First-principles data

| crystal | symmetry | case | method | remark | result |
|---|---|---|---|---|---|
| Ga1 P1 | No. 186 | γ-line for a rigid shift of 1/3[-12-10] on the (10-10) plane, between atomic planes 2.22 Å apart | r2SCAN meta-GGA | not checked against measurements | unstable stacking energy, atoms relaxed laterally as well as along the fault normal 1342 mJ/m²; fractional slip displacement at the energy maximum, with lateral as well as normal relaxation 0.5 |
| gas-phase dissociative ionization e⁻ + HfCp(NH2)3 → Hf(NH2)3 + Cp⁺ + 2 e⁻ | - | - | B2GP-PLYP-D3(BJ)//ωB97X-D3(BJ) | not checked against measurements | thermodynamic threshold energy at 0 K 12.68 eV |
| monoclinic HfO2 | - | N-N pair (N_{i}–N_{i}), charge +4, Ci symmetry, local vibrational mode: the 2nd highest of 5, shared by the defect's N and N | r2SCAN meta-GGA | - | mode kinetic energy fraction on the second of the defect's two N atoms 0.32; proportion of the vibrational mode's kinetic energy carried by one atom of the defect's nitrogen pair 0.31; proportion of the vibrational mode's kinetic energy carried by an O neighbour 1.41 Å away from the N of the defect (greater share of 2 such neighbours) 0.10; kinetic energy distribution (KED) fraction for the more weakly contributing of 2 O atoms located 1.41 Å from the defect N 0.10; proportion of the vibrational mode's kinetic energy carried by an O neighbour 1.42 Å away from the N of the defect (greater share of 2 such neighbours) 0.08; kinetic energy distribution (KED) fraction for the more weakly contributing of 2 O atoms located 1.42 Å from the defect N 0.08 |
| β-Si3N4 | - | interstitial Ta atom (Ta_{i}), charge +1, spin 1, about S6 symmetry, nucleus: Ta with 6 N at 2.40 to 2.41 Å, part of the defect and with the most spin | DD-PBE0 on HSE06 geometries | transition-metal guests' couplings missed their lab check; much of the isotropic part may be the PAW potential's error; the PAW potential made test molecules' isotropic parts too large; the orbital term is left out, and may be large; the isotropic part lacks core polarization | ¹⁸¹Ta isotropic hyperfine constant a 560 MHz |
| gaseous BH3(NMe3) | - | - | PBE0-D3(BJ) | - | μ 4.90 D; ε_HOMO -7.68 eV; calculated ΔE_HOMO-LUMO 7.30 eV; zero-point correction 406.9 kJ/mol; standard molar entropy S°_m(298 K) 315 J/(mol K); calculated harmonic wavenumber of the strongest IR absorption band 2480 1/cm |
| bare a-InGaZnO4 surface | - | surface Ga atom (bonded to 3 O, and to F of the adsorbate; 1.6 Å below the adsorbate-free surface's top heavy atom) beside reacted F2 (split into F (on Ga and Zn) and F (on Zn)), coverage 0.86 per nm² | r²SCAN ΔSCF on r²SCAN+rVV10 geometries | its lab check passed, but had no case like this; one small patch, and a learned potential made the glass; other products may be lower | Ga 2p3/2 binding energy shift relative to the substrate peak 0.02 eV; Ga 2p3/2 core-level shift excluding final-state screening, relative to the same line of the substrate -0.49 eV; Ga 2p3/2 final-state shift vs. the substrate line 0.51 eV |
| hexagonal La2O3 | No. 164 | O-O pair (O_{i}–O_{i}), in its lowest form at each charge | HSE06 hybrid DFT | not checked against measurements | formation energy change ΔE_form at the VBM for defect charge -4 and a -1.5% hydrostatic change in cell volume 352 meV; formation energy change ΔE_form at the VBM for defect charge -4 and a +1.5% hydrostatic change in cell volume -362 meV; formation energy at -2% (001) biaxial strain relative to the unstrained crystal, charge state -4, Fermi level at the valence band maximum 421 meV; formation energy at +2% (001) biaxial strain relative to the unstrained crystal, charge state -4, Fermi level at the valence band maximum -874 meV; strain-induced shift in formation energy for the lowest-energy defect orientation, uniaxial stress along [100], -1% strain, q = -4, E_F = E_VBM -168 meV; strain-induced shift in formation energy for the lowest-energy defect orientation, uniaxial stress along [100], +1% strain, q = -4, E_F = E_VBM -154 meV |
| (2×2)-O_hcp/Ru(0001) at θ_O = 0.25 | - | C atom (in CH3; bonded to 3 H, and to Ru of the surface; one of 2 alike) of reacted InMe3 (split into CH3In (on Ru) and 2 × CH3 (on Ru)), coverage 0.99 per nm² | RPBE ΔSCF on r²SCAN+rVV10 geometries | not checked against measurements; other products may be lower | C 1s core-electron binding energy shift (ΔCEBE) from C attached to 3 H and one In in gaseous Me3In, with the substrate's pre-adsorption work function φ added -1.64 eV |
| shorted SrNbO3(001)/KNbO3(001)/SrNbO3(001) MFM stack (tetragonal P4mm ferroelectric, SrO electrode termination) | - | 17 cation planes thick, ending in NbO2, cubic perovskite SrNbO3 strained to fit the film, abrupt single-domain model, at the interface that the polarization points toward | r²SCAN+rVV10 | not checked against measurements | area-normalised count of contacts from film niobium to electrode oxygen 6.3 per nm²; smallest interatomic separation between film-side Nb and electrode-side O 2.16 Å; interatomic distance averaged over Nb(film)···O(electrode) contacts 2.16 Å; area-normalised count of contacts from film oxygen to electrode strontium 25.4 per nm²; smallest interatomic separation between film-side O and electrode-side Sr 2.65 Å; interatomic distance averaged over O(film)···Sr(electrode) contacts 2.65 Å |
| La substituting for Hf paired with an O vacancy at the 180° domain wall on (010) in polar orthorhombic (Pca2₁) HfO2 | - | with the tetragonal pattern reversed and the polar layers in register, which is locally Pbca, charge +1, defect at (0, 0, 0) and (-0.25, -0.25, 0.25) of the non-polar parent's cell, 3-fold O site, one defect per 53 Å² of wall, wall moving with oxygen crossing the cation plane | PBEsol on r²SCAN+rVV10 geometries | not checked against measurements | barrier to domain-wall motion in the defect-free reference, same wall area 0.806 eV |
| tetragonal (P42/nmc) ZrO2 with Sr on 6.25% of the cation sites and compensating vacancies on 3.12% of the O sites | - | clamped to the polar phase's (111) plane at +2% biaxial strain, in its own lowest orientation, one quasi-random Zr30Sr2O62 cell | r²SCAN+rVV10 | not checked against measurements; the tetragonal cell is distorted, and is tetragonal only on average | ε_∞ (mean) 4.92 |
| CFClI + I⁻ channel of DEA to gaseous CFClI2 | - | - | ωB97M-V//ωB97X-D3(BJ) | not checked against measurements | thermodynamic threshold energy at 0 K -1.14 eV |